Formula, Space group, System, Functional, Average nearest-neighbour interatomic distance [Å], Distance between the top and bottom atomic planes of the slab [Å], Smallest interatomic separation [Å]
(11-20)-oriented CdHgSeTe surface, R3m, 8.9 Å thick film, DFT (PBEsol), 2.649, 7.548, 2.592